Computed values

Within r²SCAN with HSE06 band edges, the point defect Eu(Hg) in CuHg2BS4 (#82) (direct coordinates 0 0.5 0.25, Wyckoff symbol 2c) (remark: further charges may be stable) is found to have a number of singly occupied orbitals in the 0 charge state of 7.

The Ti(In)-V(In) associate in bixbyite indium oxide was studied in r2SCAN (remark: the host may rearrange around Ti_In–v_In(+2); the host may rearrange around Ti_In–v_In(+1)), where its (2+/+) defect level above the top of the valence band equals -0.04 eV.